Computed values

CMg2SSc6 (Fm-3m); r2SCAN meta-GGA; average net Bader charge per Sc atom: 1.17 e; average net Bader charge per Mg atom: -1.11 e; average net Bader charge per C atom: -2.82 e; average net Bader charge per S atom: -1.99 e
FeGaMn (Pnma); r2SCAN meta-GGA; average net Bader charge per Mn atom: 0.40 e; average net Bader charge per Fe atom: -0.15 e; average net Bader charge per Ga atom: -0.24 e
CsK3Na8 (P3m1); r2SCAN meta-GGA; average net Bader charge per Cs atom: 0.48 e; average net Bader charge per K atom: 0.61 e
F6PbRu (P-1); r2SCAN meta-GGA; average net Bader charge per Pb atom: 1.69 e; average net Bader charge per Ru atom: 2.22 e; average net Bader charge per F atom: -0.65 e
Ga2MnTi6 (P-62m); r2SCAN meta-GGA; average net Bader charge per Ti atom: 0.94 e; average net Bader charge per Mn atom: -2.23 e; average net Bader charge per Ga atom: -1.69 e
AuRu(PO4)2 (P-1); r2SCAN meta-GGA; average net Bader charge per Au atom: 1.04 e; average net Bader charge per Ru atom: 2.07 e; average net Bader charge per P atom: 3.87 e; average net Bader charge per O atom: -1.36 e
AcNpO6Sc (P-31c); r2SCAN+U; average net Bader charge per Sc atom: 2.09 e; average net Bader charge per Ac atom: 2.41 e; average net Bader charge per Np atom: 2.81 e; average net Bader charge per O atom: -1.22 e
Eu2SiO4 (Pnma); r2SCAN meta-GGA; average net Bader charge per Eu atom: 1.60 e; average net Bader charge per Si atom: 3.29 e; average net Bader charge per O atom: -1.62 e
Cl6LiScTl2 (Fm-3m); r2SCAN+rVV10; average net Bader charge per Li atom: 0.91 e; average net Bader charge per Tl atom: 0.81 e; average net Bader charge per Sc atom: 2.01 e; average net Bader charge per Cl atom: -0.76 e
Al8Ga2Pd3 (Cmmm); r2SCAN meta-GGA; average net Bader charge per Pd atom: -2.60 e; average net Bader charge per Ga atom: -2.29 e; average net Bader charge per Al atom: 1.55 e
GaIn14Zn (Cmmm); r2SCAN meta-GGA; average net Bader charge per Zn atom: -0.09 e; average net Bader charge per In atom: 0.02 e; average net Bader charge per Ga atom: -0.15 e
Ca2PtSn3 (Fmmm); r2SCAN meta-GGA; average net Bader charge per Ca atom: 1.44 e; average net Bader charge per Pt atom: -1.43 e; average net Bader charge per Sn atom: -0.48 e
V2Ni9As (P4/mmm); r2SCAN meta-GGA; average net Bader charge per V atom: 1.16 e; average net Bader charge per Ni atom: -0.22 e; average net Bader charge per As atom: -0.29 e
MnTa2V3 (R-3m); r2SCAN meta-GGA; average net Bader charge per Ta atom: 0.39 e; average net Bader charge per V atom: 0.16 e; average net Bader charge per Mn atom: -1.27 e
Ag3PdSc10 (P6_3/mmc); r2SCAN meta-GGA; average net Bader charge per Pd atom: -3.04 e; average net Bader charge per Ag atom: -2.29 e
Cu4Ga4La3 (Immm); r2SCAN meta-GGA; average net Bader charge per La atom: 1.50 e; average net Bader charge per Cu atom: -0.56 e; average net Bader charge per Ga atom: -0.57 e
Np3Se5 (Pnma); r2SCAN meta-GGA; average net Bader charge per Np atom: 1.84 e; average net Bader charge per Se atom: -1.10 e
C30H18CuN2O8Re2S10 (P-1); r2SCAN+rVV10; average net Bader charge per N atom: -1.29 e; average net Bader charge per H atom: 0.11 e; average net Bader charge per Cu atom: 0.72 e; average net Bader charge per Re atom: 2.89 e; average net Bader charge per C atom: -0.05 e; average net Bader charge per O atom: -0.95 e
CdBi2 (I4/mmm); r2SCAN+rVV10; average net Bader charge per Cd atom: 0.15 e; average net Bader charge per Bi atom: -0.07 e
CaCu3S3 (R-3); r2SCAN meta-GGA; average net Bader charge per Ca atom: 1.48 e; average net Bader charge per Cu atom: 0.54 e; average net Bader charge per S atom: -1.03 e
InNbRh (Immm); r2SCAN meta-GGA; average net Bader charge per Nb atom: 0.83 e; average net Bader charge per Rh atom: -0.96 e; average net Bader charge per In atom: 0.13 e
beta-K2SO4-type Cs2O4Se; r2SCAN meta-GGA; average net Bader charge per Cs atom: 0.90 e; average net Bader charge per Se atom: 2.91 e; average net Bader charge per O atom: -1.18 e
Ca2Ga3Pt4Zn (P-4m2); r2SCAN meta-GGA; average net Bader charge per Ca atom: 1.46 e; average net Bader charge per Pt atom: -1.19 e; average net Bader charge per Zn atom: 0.40 e; average net Bader charge per Ga atom: 0.47 e
Ga2NbZr2 (P4/mbm); r2SCAN meta-GGA; average net Bader charge per Zr atom: 1.32 e; average net Bader charge per Nb atom: 0.14 e; average net Bader charge per Ga atom: -1.39 e
Au4CuMg2Sn (R-3m); r2SCAN meta-GGA; average net Bader charge per Mg atom: 1.64 e; average net Bader charge per Cu atom: 0.29 e; average net Bader charge per Au atom: -1.00 e; average net Bader charge per Sn atom: 0.44 e
CuLa4Pd (P4/mcc); r2SCAN meta-GGA; average net Bader charge per La atom: 0.68 e; average net Bader charge per Pd atom: -1.45 e; average net Bader charge per Cu atom: -1.28 e
Au2Ca2Mg3 (C2/m); r2SCAN meta-GGA; average net Bader charge per Ca atom: 1.35 e; average net Bader charge per Mg atom: 1.07 e; average net Bader charge per Au atom: -2.96 e
Mg6HgCd2 (P-62m); r2SCAN meta-GGA; average net Bader charge per Mg atom: 1.39 e; average net Bader charge per Hg atom: -3.10 e; average net Bader charge per Cd atom: -2.63 e
Co2F6Rb (C2/m); r2SCAN+U; average net Bader charge per Rb atom: 0.94 e; average net Bader charge per Co atom: 1.78 e; average net Bader charge per F atom: -0.75 e
κ-BHf9Mo4; r2SCAN meta-GGA; average net Bader charge per Hf atom: 0.85 e; average net Bader charge per Mo atom: -1.34 e; average net Bader charge per B atom: -2.30 e
BaMg2PtZn (I4mm); r2SCAN meta-GGA; average net Bader charge per Ba atom: 1.20 e; average net Bader charge per Mg atom: 1.33 e; average net Bader charge per Pt atom: -2.53 e; average net Bader charge per Zn atom: -1.34 e
Cu2Ga2LaSc2 (R-3m); r2SCAN meta-GGA; average net Bader charge per La atom: 1.50 e; average net Bader charge per Sc atom: 1.38 e; average net Bader charge per Cu atom: -0.86 e; average net Bader charge per Ga atom: -1.28 e